Relaxed structures from a DFT study of P substituting for Al at the coincidence interface of Al-terminated θ-CuAl2(001) with Ta-terminated WC-type TaN(0001)

They can include metastable forms and reference structures, such as a clean host or a free molecule. Learned potentials proposed many of the starting structures, and made any amorphous part.

A periodic cell (Al61Cu31N45PTa60), relaxed in r2SCAN with the first 48 atoms held:
198
Lattice="6.0007 6.0007 0 -12.0015 6.0007 0 -0.9272 -0.064 23.9931" pbc="T T T"
Cu -1.676 2.666 0.045
Cu 0.016 4.354 0.049
Al -8.408 5.082 0.227
Al -3.831 6.52 0.214
Al -1 6.489 0.239
Al 1.745 6.916 0.224
Al -7.107 9.763 0.186
Al -3.812 3.678 0.258
Al -6.543 7.135 0.324
Al -4.467 9.224 0.326
Al 0.644 2.031 0.43
Al 2.367 4.183 0.426
Al 4.484 6.301 0.42
Al -0.233 8.9 1.346
N -9.531 5.256 20.32
N -7.523 7.259 20.347
N -5.535 9.249 20.348
N -1.137 2.862 20.418
N -3.934 3.651 20.368
N -6.737 4.447 20.389
N 0.883 4.844 20.41
N -1.928 5.659 20.368
N -12.331 6.046 20.366
N -4.745 6.469 20.356
N 2.879 6.842 20.411
N 0.071 7.654 20.395
N -10.321 8.055 20.365
N -2.721 8.462 20.39
N -8.333 10.058 20.376
Ta -4.314 2.047 21.843
Ta -5.137 4.861 21.806
Ta -7.973 5.676 21.791
Ta -0.339 6.023 21.839
Ta -10.721 6.429 21.774
Ta -3.154 6.846 21.805
Ta -8.712 8.436 21.81
Ta -3.969 9.682 21.793
Ta -6.727 10.421 21.815
Ta -1.525 1.22 21.89
Ta 0.488 3.234 21.888
Ta -2.366 4.076 21.852
Ta 2.478 5.23 21.939
Ta -5.948 7.657 21.87
Ta -1.124 8.832 21.93
Cu -6.841 4.748 23.86
Cu -3.059 8.53 23.858
Cu -11.805 5.641 23.961
Cu -9.945 7.494 23.956
Cu -8.249 8.47 1.949
Cu -5.809 10.907 1.934
Cu -2.871 2.044 1.96
Cu 0.594 5.538 2.004
Cu -5.397 5.373 2.067
Cu -2.617 8.12 2.098
Al -1.371 4.024 2.433
Al -9.712 6.374 2.525
Al -0.603 1.231 2.993
Al 1.429 3.257 3.043
Al -4.605 3.244 3.346
Al -7.74 4.434 3.262
Al 4.271 4.392 3.286
Al -3.312 6.075 3.318
Al -6.486 7.313 3.293
Al -4.529 9.248 3.279
Al 2.451 6.225 3.391
Al -0.54 7.306 3.423
Cu -2.505 2.349 4.315
Cu -8.631 8.153 4.28
Cu -5.539 11.323 4.258
Cu 0.362 5.218 4.391
Cu -5.586 5.302 4.442
Cu -2.563 8.277 4.504
Al -6.642 9.262 5.43
Al 2.446 4.283 5.55
Al -3.486 4.358 5.468
Al 4.373 6.302 5.524
Al -10.674 7.321 5.455
Al -6.525 3.253 5.598
Al -0.5 3.263 5.648
Al -7.684 6.128 5.646
Al 1.362 7.307 5.618
Al -4.642 7.411 5.57
Al -1.624 6.237 5.736
Al -3.618 10.252 5.73
Cu -2.583 2.369 6.705
Cu -8.642 8.199 6.71
Cu -5.671 11.345 6.653
Cu -5.425 5.317 6.811
Cu 0.445 5.304 6.865
Cu -2.519 8.3 6.981
Cu -5.354 9.012 7.472
Al 1.423 3.243 7.866
Al -9.597 6.155 7.902
Al -5.043 2.747 7.969
Al -7.403 4.334 8.005
Al -3.021 4.683 8.048
Al 2.504 6.216 7.963
Al -7.699 10.168 7.955
Al -0.6 1.251 8.082
Al -6.829 7.121 8.166
Al -1.016 6.71 8.386
Al -4.058 7.167 8.47
Cu -0.722 3.978 8.681
Cu -3.532 9.688 8.933
Cu -2.738 2.353 8.999
Cu -5.59 11.063 9.004
Cu -5.286 5.032 9.158
Cu -8.862 8.194 9.234
Al 0.787 4.805 10.726
Al -1.23 2.878 10.843
Al -3.939 3.615 10.815
Al -6.889 4.39 10.839
Al -9.583 5.324 10.795
Al -1.891 5.621 10.8
Al 2.775 6.853 10.819
Al 0.008 7.628 10.819
Al -5.466 9.274 10.777
Al -8.282 10.078 10.775
Al -0.349 0.212 10.889
Al -4.714 6.505 10.944
Al -7.407 7.159 10.862
Al -2.717 8.372 10.859
P -10.233 8.019 11.158
Ta -1.537 1.243 13.126
Ta -4.342 2.041 13.112
Ta 0.483 3.235 13.09
Ta -2.332 4.058 13.111
Ta -5.128 4.837 13.138
Ta 2.479 5.239 13.09
Ta -7.917 5.639 13.111
Ta -0.322 6.03 13.124
Ta -10.711 6.432 13.134
Ta -3.114 6.836 13.14
Ta -5.922 7.662 13.113
Ta -8.706 8.445 13.139
Ta -1.124 8.83 13.122
Ta -3.919 9.646 13.134
Ta -6.715 10.447 13.104
N -1.134 2.854 14.579
N -3.937 3.65 14.587
N -6.735 4.448 14.588
N 0.876 4.844 14.574
N -9.526 5.254 14.59
N -1.924 5.652 14.597
N -12.333 6.056 14.584
N -4.733 6.454 14.591
N 2.858 6.849 14.581
N -7.523 7.25 14.588
N 0.064 7.647 14.592
N -10.329 8.058 14.58
N -2.727 8.451 14.594
N -5.53 9.261 14.587
N -8.334 10.063 14.581
Ta -1.531 1.25 16.029
Ta -4.329 2.045 16.031
Ta 0.471 3.25 16.026
Ta -2.327 4.046 16.03
Ta -5.127 4.846 16.028
Ta 2.472 5.249 16.027
Ta -7.925 5.649 16.023
Ta -0.325 6.045 16.033
Ta -10.73 6.453 16.025
Ta -3.125 6.847 16.033
Ta -5.926 7.65 16.025
Ta -8.727 8.453 16.025
Ta -1.126 8.845 16.034
Ta -3.926 9.649 16.023
Ta -6.729 10.454 16.021
N -1.131 2.852 17.49
N -3.93 3.647 17.485
N -6.73 4.447 17.481
N 0.872 4.85 17.491
N -9.53 5.253 17.468
N -1.927 5.649 17.486
N -12.338 6.056 17.476
N -4.731 6.452 17.479
N 2.87 6.85 17.492
N -7.53 7.254 17.471
N 0.071 7.65 17.491
N -10.335 8.059 17.475
N -2.725 8.451 17.483
N -5.532 9.254 17.472
N -8.335 10.058 17.479
Ta -4.328 2.046 18.947
Ta -2.327 4.048 18.942
Ta -5.129 4.848 18.931
Ta -7.926 5.648 18.916
Ta -0.324 6.049 18.947
Ta -10.731 6.454 18.913
Ta -3.125 6.851 18.931
Ta -5.928 7.651 18.924
Ta -8.729 8.454 18.924
Ta -3.925 9.649 18.917
Ta -6.73 10.452 18.925
Ta -1.529 1.252 18.954
Ta 0.471 3.251 18.953
Ta 2.472 5.25 18.956
Ta -1.125 8.849 18.953

A periodic cell (Al61Cu31N45PTa60), relaxed in r2SCAN with the first 48 atoms held:
198
Lattice="6.0007 6.0007 0 -12.0015 6.0007 0 -0.9272 -0.064 23.9931" pbc="T T T"
Cu -1.676 2.666 0.045
Cu 0.016 4.354 0.049
Al -8.408 5.082 0.227
Al -3.831 6.52 0.214
Al -1 6.489 0.239
Al 1.745 6.916 0.224
Al -7.107 9.763 0.186
Al -3.812 3.678 0.258
Al -6.543 7.135 0.324
Al -4.467 9.224 0.326
Al 0.644 2.031 0.43
Al 2.367 4.183 0.426
Al 4.484 6.301 0.42
Al -0.233 8.9 1.346
N -9.531 5.256 20.32
N -7.523 7.259 20.347
N -5.535 9.249 20.348
N -1.137 2.862 20.418
N -3.934 3.651 20.368
N -6.737 4.447 20.389
N 0.883 4.844 20.41
N -1.928 5.659 20.368
N -12.331 6.046 20.366
N -4.745 6.469 20.356
N 2.879 6.842 20.411
N 0.071 7.654 20.395
N -10.321 8.055 20.365
N -2.721 8.462 20.39
N -8.333 10.058 20.376
Ta -4.314 2.047 21.843
Ta -5.137 4.861 21.806
Ta -7.973 5.676 21.791
Ta -0.339 6.023 21.839
Ta -10.721 6.429 21.774
Ta -3.154 6.846 21.805
Ta -8.712 8.436 21.81
Ta -3.969 9.682 21.793
Ta -6.727 10.421 21.815
Ta -1.525 1.22 21.89
Ta 0.488 3.234 21.888
Ta -2.366 4.076 21.852
Ta 2.478 5.23 21.939
Ta -5.948 7.657 21.87
Ta -1.124 8.832 21.93
Cu -6.841 4.748 23.86
Cu -3.059 8.53 23.858
Cu -11.805 5.641 23.961
Cu -9.945 7.494 23.956
Cu -8.197 8.451 1.94
Cu -5.756 10.882 1.933
Cu -2.837 2.025 1.959
Cu 0.633 5.51 2.007
Cu -5.314 5.335 2.052
Cu -2.565 8.096 2.106
Al -1.315 3.994 2.452
Al -9.653 6.36 2.532
Al -0.543 1.204 2.982
Al 1.5 3.236 3.044
Al -4.555 3.213 3.339
Al -7.68 4.415 3.267
Al -3.249 6.067 3.314
Al -6.393 7.301 3.261
Al -4.451 9.235 3.296
Al -7.669 10.386 3.273
Al 2.505 6.202 3.378
Al -0.482 7.27 3.42
Cu -2.435 2.316 4.303
Cu -8.522 8.146 4.264
Cu -5.447 11.322 4.255
Cu 0.448 5.195 4.405
Cu -5.496 5.29 4.428
Cu -2.48 8.246 4.521
Al -3.373 4.345 5.432
Al -10.537 7.303 5.44
Al -6.502 9.269 5.374
Al 2.547 4.26 5.536
Al 4.471 6.282 5.527
Al -6.436 3.232 5.573
Al -0.404 3.212 5.623
Al -7.576 6.107 5.625
Al 1.444 7.277 5.625
Al -4.539 7.378 5.592
Al -1.503 6.217 5.777
Al -3.508 10.218 5.764
Cu -2.489 2.356 6.694
Cu -8.462 8.201 6.663
Cu -5.534 11.359 6.665
Cu -5.318 5.282 6.795
Cu 0.58 5.225 6.88
Cu -2.37 8.265 7.01
Cu -5.304 8.975 7.458
Al 1.511 3.092 7.837
Al -5.027 2.705 7.94
Al -7.609 10.271 7.856
Al -7.333 4.348 7.967
Al -2.979 4.669 8.005
Al -9.485 6.229 7.97
Al 2.552 6.24 7.995
Al -0.606 1.177 8.117
Al -6.688 7.045 8.196
Cu -0.704 3.789 8.499
Al -0.911 6.459 8.534
Al -3.946 7.166 8.504
Cu -3.464 9.721 8.865
Cu -2.723 2.386 9.009
Cu -5.504 11.044 8.995
Cu -5.22 4.981 9.15
Cu -8.611 8.308 9.099
Al 0.759 4.831 10.71
Al -1.147 2.821 10.81
Al -3.911 3.631 10.799
Al 3.657 4.066 10.789
Al -6.886 4.416 10.819
Al -9.604 5.269 10.835
Al 2.772 6.861 10.809
Al 0.011 7.644 10.801
Al -10.344 8.041 10.801
Al -5.499 9.266 10.78
Al -0.376 0.122 10.905
Al -4.786 6.519 10.923
Al -7.503 7.195 10.875
Al -2.76 8.402 10.851
P -1.974 5.702 11.211
Ta -1.553 1.245 13.119
Ta -4.361 2.044 13.097
Ta 0.469 3.24 13.095
Ta -2.336 4.039 13.129
Ta -5.141 4.838 13.14
Ta 2.45 5.245 13.083
Ta -7.934 5.641 13.098
Ta -0.338 6.036 13.139
Ta -10.728 6.446 13.121
Ta -5.944 7.665 13.109
Ta -8.737 8.451 13.139
Ta -1.139 8.838 13.123
Ta -3.936 9.643 13.139
Ta -6.738 10.448 13.117
Ta -3.148 6.847 13.161
N -1.141 2.852 14.585
N -3.948 3.65 14.589
N -6.748 4.449 14.584
N 0.862 4.845 14.579
N -9.543 5.258 14.582
N -1.944 5.652 14.597
N -12.347 6.058 14.582
N -4.752 6.453 14.597
N 2.848 6.851 14.58
N -7.541 7.255 14.582
N 0.051 7.651 14.595
N -10.345 8.062 14.585
N -2.738 8.456 14.602
N -5.548 9.263 14.589
N -8.352 10.064 14.579
Ta -1.54 1.251 16.03
Ta -4.338 2.046 16.031
Ta 0.462 3.25 16.028
Ta -2.338 4.046 16.035
Ta -5.138 4.846 16.029
Ta 2.461 5.252 16.027
Ta -7.938 5.651 16.019
Ta -0.335 6.047 16.038
Ta -10.741 6.455 16.02
Ta -3.137 6.849 16.04
Ta -5.938 7.652 16.024
Ta -8.739 8.455 16.022
Ta -1.135 8.847 16.035
Ta -3.938 9.652 16.024
Ta -6.742 10.456 16.021
N -1.137 2.852 17.492
N -3.938 3.648 17.487
N -6.738 4.448 17.481
N 0.865 4.851 17.493
N -9.538 5.255 17.466
N -1.934 5.65 17.488
N -12.345 6.058 17.476
N -4.74 6.453 17.48
N 2.863 6.851 17.492
N -7.538 7.255 17.47
N 0.064 7.651 17.492
N -10.342 8.06 17.475
N -2.733 8.454 17.484
N -5.54 9.256 17.471
N -8.343 10.06 17.479
Ta -4.332 2.046 18.947
Ta -2.331 4.048 18.944
Ta -5.133 4.848 18.932
Ta -7.93 5.649 18.915
Ta -0.327 6.05 18.948
Ta -10.735 6.454 18.913
Ta -3.13 6.851 18.933
Ta -5.932 7.652 18.924
Ta -8.733 8.454 18.923
Ta -3.929 9.65 18.917
Ta -6.734 10.453 18.924
Ta -1.533 1.252 18.954
Ta 0.467 3.251 18.954
Ta 2.469 5.251 18.956
Ta -1.129 8.85 18.954

A periodic cell (Al61Cu31N45PTa60), relaxed in r2SCAN with the first 48 atoms held:
198
Lattice="6.0007 6.0007 0 -12.0015 6.0007 0 -0.9272 -0.064 23.9931" pbc="T T T"
Cu -1.676 2.666 0.045
Cu 0.016 4.354 0.049
Al -8.408 5.082 0.227
Al -3.831 6.52 0.214
Al -1 6.489 0.239
Al 1.745 6.916 0.224
Al -7.107 9.763 0.186
Al -3.812 3.678 0.258
Al -6.543 7.135 0.324
Al -4.467 9.224 0.326
Al 0.644 2.031 0.43
Al 2.367 4.183 0.426
Al 4.484 6.301 0.42
Al -0.233 8.9 1.346
N -9.531 5.256 20.32
N -7.523 7.259 20.347
N -5.535 9.249 20.348
N -1.137 2.862 20.418
N -3.934 3.651 20.368
N -6.737 4.447 20.389
N 0.883 4.844 20.41
N -1.928 5.659 20.368
N -12.331 6.046 20.366
N -4.745 6.469 20.356
N 2.879 6.842 20.411
N 0.071 7.654 20.395
N -10.321 8.055 20.365
N -2.721 8.462 20.39
N -8.333 10.058 20.376
Ta -4.314 2.047 21.843
Ta -5.137 4.861 21.806
Ta -7.973 5.676 21.791
Ta -0.339 6.023 21.839
Ta -10.721 6.429 21.774
Ta -3.154 6.846 21.805
Ta -8.712 8.436 21.81
Ta -3.969 9.682 21.793
Ta -6.727 10.421 21.815
Ta -1.525 1.22 21.89
Ta 0.488 3.234 21.888
Ta -2.366 4.076 21.852
Ta 2.478 5.23 21.939
Ta -5.948 7.657 21.87
Ta -1.124 8.832 21.93
Cu -6.841 4.748 23.86
Cu -3.059 8.53 23.858
Cu -11.805 5.641 23.961
Cu -9.945 7.494 23.956
Cu -8.208 8.412 1.938
Cu -5.762 10.871 1.949
Cu -2.838 1.999 1.971
Cu 0.602 5.509 2.004
Cu -5.319 5.295 2.054
Cu -2.62 8.025 2.115
Al -1.348 3.974 2.443
Al -9.68 6.295 2.546
Al -0.565 1.148 2.999
Al 1.455 3.189 2.976
Al -7.758 4.282 3.295
Al -6.486 7.197 3.274
Al -4.533 9.159 3.312
Al -7.708 10.34 3.256
Al -4.582 3.154 3.354
Al -3.29 5.944 3.353
Al 2.462 6.166 3.382
Al -0.552 7.235 3.438
Cu -8.646 8.047 4.245
Cu -2.488 2.254 4.335
Cu -5.509 11.234 4.318
Cu 0.378 5.111 4.39
Cu -5.572 5.183 4.416
Cu -2.605 8.107 4.568
Al 2.445 4.108 5.44
Al -6.6 9.178 5.356
Al 4.413 6.157 5.501
Al -3.507 4.209 5.572
Al -7.697 5.977 5.577
Al -10.622 7.183 5.552
Al 1.352 7.196 5.63
Al -4.706 7.25 5.565
Al -0.579 9.101 5.609
Al -0.494 3.14 5.683
Al -1.579 6.072 5.777
Al -3.574 10.086 5.842
Cu -2.553 2.151 6.711
Cu -8.493 8.065 6.674
Cu -5.582 5.108 6.788
Cu 0.544 5.126 6.85
Cu -5.631 11.148 6.765
Cu -2.631 7.987 7.116
Al 3.972 4.402 7.676
Cu -6.05 8.811 7.709
Al -4.831 2.867 7.807
Al 1.438 3.005 7.873
Al -0.65 1.155 8.118
Al -2.917 4.955 8.08
Al -9.817 6.243 8.141
Al -7.467 3.898 8.191
Al 2.21 6.362 8.231
Al -7.034 6.605 8.237
P -4.561 7.067 8.186
Al -0.682 6.741 8.358
Cu -0.667 3.994 8.672
Cu -3.871 9.755 8.731
Cu -2.644 2.486 9
Cu -5.279 4.907 9.139
Cu -8.542 8.341 9.079
Cu -6.097 10.854 9.107
Al 3.742 4.157 10.739
Al 1.704 2.104 10.793
Al -3.892 3.665 10.827
Al 0.84 4.885 10.755
Al -9.611 5.272 10.815
Al -1.866 5.67 10.767
Al -4.667 6.54 10.839
Al 2.816 6.943 10.843
Al 0.044 7.67 10.841
Al -2.698 8.509 10.807
Al -5.469 9.229 10.829
Al -0.34 0.267 10.928
Al -1.145 2.917 10.864
Al -6.823 4.489 10.891
Al -7.471 7.203 10.889
Ta -1.533 1.273 13.138
Ta -4.34 2.068 13.112
Ta 0.495 3.261 13.104
Ta -2.32 4.074 13.113
Ta -5.118 4.865 13.136
Ta 2.485 5.265 13.082
Ta -7.925 5.663 13.105
Ta -0.318 6.055 13.12
Ta -10.699 6.47 13.113
Ta -3.104 6.863 13.108
Ta -5.91 7.664 13.105
Ta -8.704 8.474 13.122
Ta -1.122 8.862 13.121
Ta -3.91 9.663 13.141
Ta -6.705 10.467 13.113
N -1.127 2.876 14.588
N -3.932 3.67 14.587
N -6.729 4.469 14.588
N 0.881 4.864 14.575
N -9.53 5.274 14.587
N -1.926 5.676 14.589
N -12.326 6.075 14.581
N -4.723 6.472 14.581
N 2.863 6.869 14.586
N -7.522 7.27 14.579
N 0.067 7.667 14.59
N -10.321 8.079 14.581
N -2.723 8.462 14.587
N -5.528 9.272 14.581
N -8.326 10.079 14.575
Ta -1.526 1.265 16.032
Ta -4.326 2.06 16.031
Ta 0.476 3.265 16.027
Ta -2.324 4.062 16.029
Ta -5.123 4.86 16.026
Ta 2.476 5.264 16.026
Ta -7.923 5.663 16.019
Ta -0.322 6.061 16.03
Ta -10.726 6.467 16.02
Ta -3.122 6.861 16.026
Ta -5.923 7.663 16.019
Ta -8.723 8.466 16.018
Ta -1.123 8.86 16.032
Ta -3.924 9.663 16.021
Ta -6.726 10.467 16.018
N -1.128 2.862 17.491
N -3.928 3.658 17.485
N -6.728 4.457 17.479
N 0.875 4.861 17.491
N -9.529 5.263 17.465
N -1.925 5.66 17.484
N -12.334 6.066 17.475
N -4.728 6.462 17.475
N 2.872 6.86 17.492
N -7.527 7.263 17.468
N 0.073 7.66 17.49
N -10.331 8.069 17.474
N -2.724 8.46 17.48
N -5.529 9.263 17.469
N -8.332 10.068 17.476
Ta -4.327 2.051 18.946
Ta -2.326 4.054 18.942
Ta -5.128 4.853 18.93
Ta -7.925 5.653 18.915
Ta -0.323 6.055 18.946
Ta -10.73 6.459 18.912
Ta -3.125 6.856 18.929
Ta -5.927 7.656 18.922
Ta -8.727 8.459 18.922
Ta -3.924 9.654 18.915
Ta -6.729 10.457 18.923
Ta -1.528 1.257 18.954
Ta 0.472 3.256 18.952
Ta 2.474 5.256 18.955
Ta -1.125 8.854 18.952

A slab (Al61Cu31N45PTa60), relaxed in r2SCAN with the first 48 atoms held:
198
Lattice="6.0007 6.0007 0 -12.0015 6.0007 0 0 0 35.52" pbc="T T F"
N 1.68 2.054 13.746
N -9.531 5.256 13.701
N -1.928 5.659 13.749
N 5.671 6.046 13.747
N -4.745 6.469 13.737
N -7.523 7.259 13.728
N -5.535 9.249 13.729
N -1.137 2.862 13.8
N -3.934 3.651 13.75
N 3.668 4.057 13.757
N -6.737 4.447 13.77
N 0.883 4.844 13.791
N 2.879 6.842 13.792
N 0.071 7.654 13.776
N -2.721 8.462 13.771
Ta -2.366 4.076 15.233
Ta -5.137 4.861 15.187
Ta -7.973 5.676 15.172
Ta -0.339 6.023 15.22
Ta -10.721 6.429 15.155
Ta -3.154 6.846 15.186
Ta 1.687 8.048 15.224
Ta -8.712 8.436 15.191
Ta -3.969 9.682 15.174
Ta -6.727 10.421 15.196
Ta -1.525 1.22 15.271
Ta 0.488 3.234 15.269
Ta 2.478 5.23 15.32
Ta -5.948 7.657 15.251
Ta -1.124 8.832 15.311
Cu -6.841 4.748 17.242
Cu -3.059 8.53 17.239
Cu -9.945 7.494 17.337
Cu -5.804 11.642 17.342
Cu -2.603 2.602 17.419
Cu -0.912 4.29 17.423
Al -4.739 3.614 17.632
Al -9.335 5.018 17.601
Al -1.927 6.425 17.613
Al -4.758 6.456 17.589
Al 0.818 6.852 17.598
Al -8.035 9.699 17.561
Al -7.471 7.071 17.698
Al -5.394 9.16 17.7
Al -0.283 1.967 17.804
Al 1.44 4.119 17.8
Al 3.557 6.237 17.795
Al -1.16 8.836 18.72
Ta -1.534 1.256 6.513
Ta 0.467 3.257 6.513
Ta -2.331 4.054 6.514
Ta -5.13 4.853 6.506
Ta 2.467 5.257 6.514
Ta -7.932 5.655 6.5
Ta -0.33 6.055 6.515
Ta -10.735 6.457 6.503
Ta -3.13 6.854 6.506
Ta -5.932 7.655 6.5
Ta 1.67 8.055 6.515
Ta -8.734 8.458 6.503
Ta -1.129 8.854 6.508
Ta -3.931 9.655 6.5
Ta -6.734 10.458 6.504
N 1.665 2.059 7.98
N -1.133 2.856 7.989
N -3.932 3.654 7.987
N 3.666 4.058 7.981
N -6.732 4.454 7.979
N 0.868 4.856 7.99
N -9.534 5.257 7.973
N -1.931 5.655 7.987
N 5.665 6.058 7.98
N -4.732 6.455 7.978
N 2.868 6.856 7.99
N -7.534 7.257 7.973
N 0.069 7.655 7.988
N -2.731 8.455 7.979
N -5.534 9.258 7.973
Ta -1.528 1.251 9.416
Ta 0.472 3.251 9.415
Ta -2.326 4.049 9.414
Ta -5.126 4.849 9.405
Ta 2.473 5.251 9.417
Ta -7.927 5.65 9.395
Ta -0.326 6.05 9.416
Ta -10.729 6.452 9.398
Ta -3.125 6.85 9.405
Ta -5.927 7.65 9.397
Ta 1.674 8.05 9.416
Ta -8.729 8.452 9.401
Ta -1.125 8.849 9.409
Ta -3.926 9.65 9.396
Ta -6.729 10.452 9.401
N -9.531 5.253 10.846
N 1.668 2.058 10.859
N -1.13 2.853 10.879
N -3.93 3.651 10.87
N 3.667 4.057 10.863
N -6.73 4.449 10.861
N 0.871 4.853 10.88
N -1.928 5.653 10.87
N 5.666 6.056 10.86
N -4.731 6.454 10.858
N 2.871 6.853 10.88
N -7.53 7.255 10.851
N 0.071 7.653 10.875
N -2.726 8.453 10.861
N -5.531 9.253 10.851
Ta -1.529 1.252 12.337
Ta 0.471 3.251 12.336
Ta -2.327 4.05 12.325
Ta -5.129 4.849 12.31
Ta 2.473 5.251 12.339
Ta -7.926 5.648 12.294
Ta -0.324 6.051 12.329
Ta -10.73 6.453 12.293
Ta -3.126 6.852 12.31
Ta -5.928 7.651 12.303
Ta 1.673 8.048 12.329
Ta -8.728 8.453 12.304
Ta -1.126 8.85 12.333
Ta -3.925 9.649 12.295
Ta -6.73 10.452 12.305
Cu -3.789 1.987 19.33
Cu -9.162 8.387 19.331
Cu -6.731 10.85 19.31
Cu -0.341 5.445 19.357
Cu -6.343 5.28 19.457
Cu -3.557 8.034 19.465
Al -2.299 3.957 19.853
Al -10.623 6.294 19.889
Al -1.503 1.16 20.364
Al 0.522 3.175 20.4
Al -8.662 4.353 20.629
Al -5.527 3.168 20.715
Al 3.391 4.283 20.685
Al -4.262 5.979 20.677
Al 1.554 6.097 20.668
Al -7.399 7.218 20.675
Al -1.458 7.221 20.74
Al -5.463 9.176 20.654
Cu -6.425 11.245 21.642
Cu -3.455 2.213 21.674
Cu -0.543 5.134 21.741
Cu -9.517 8.08 21.667
Cu -6.511 5.197 21.839
Cu -3.485 8.215 21.851
Al 0.422 1.266 22.809
Al 3.437 6.137 22.843
Al -1.478 3.16 22.922
Al 1.495 4.16 22.884
Al -4.406 4.267 22.867
Al -2.542 6.153 22.925
Al 0.471 7.152 22.892
Al -7.495 9.172 22.858
Al -8.572 6.069 23.018
Al -5.543 7.291 22.991
Al -1.426 9.121 23.004
Al -4.51 10.168 23.104
Cu -3.562 2.2 24.042
Cu -9.532 8.138 24.104
Cu -6.566 11.275 24.059
Cu -6.382 5.241 24.244
Cu -0.569 5.226 24.287
Cu -3.503 8.157 24.325
Cu -6.077 9.014 24.904
Al -10.489 6.117 25.15
Al -1.562 1.187 25.213
Al 0.486 3.091 25.169
Al 1.659 5.838 25.237
Al 3.579 4.044 25.339
Al -8.367 4.204 25.281
Al -0.283 7.796 25.39
Cu -2.068 3.603 25.523
Al -4.525 4.175 25.512
Al -7.646 7.096 25.456
Al -2.513 6.18 25.59
Al -5.008 7.072 25.969
Cu -3.848 1.935 26.378
Cu -4.395 9.646 26.557
Cu -6.41 11.386 26.584
Cu -6.457 5.16 26.753
Cu -9.537 7.958 26.759
Al -0.698 4.809 27.124
Al -0.063 1.906 27.543
Al 1.884 4.143 27.532
Al -6.943 9.205 27.455
Al 3.613 6.267 27.692
Al -10.298 5.801 27.849
Al -5.556 3.181 27.851
Al -3.808 5.439 27.924
Al 0.967 6.604 28.036
Al -1.673 7.309 27.956
Al -2.321 9.931 27.971
Al -2.537 3.026 28.125
Al -7.762 6.639 28.228
Al -4.463 7.959 28.486
P -6.603 8.219 29.532
